Calculated properties

Q: What does r2SCAN give for Ca3YAl8 [No. 156]?
A: The bulk modulus B is 66 GPa.